Computed values

Sn₂HfTe₆ (space group P3̄m1, #164) was studied in r²SCAN+D3(BJ), where its density equals 6.765 g/cc, its mean distance to the closest neighbouring atom equals 2.925 angstrom, its unit-cell parameter a equals 4.063 angstrom, its c equals 20.29 angstrom and its mean Te-site bond distance (CN = 3) equals 2.925 angstrom.
Within r²SCAN+D3(BJ)-ATM, CaMgO2 (space group Pmmn) (+2.4% biaxial strain in the (001) plane, other dimensions held) is found to have a theoretical band-gap energy of 4.80 eV.
Zn₆TiSc₂ (space group P6/mmm, #191) was studied in DFT (r2SCAN), where its E_f equals -0.34 eV/atom.
Ag₂MgSiS₄ (space group I4̄, #82) was studied in AK13, where its harmonic average of the effective mass of holes over crystal directions equals 1.584 mₑ.